First-principles data

SCAN0 predicts that NiAg2Mn2O6 [R3, rhombohedral] has a calculated band gap of 4.11 eV.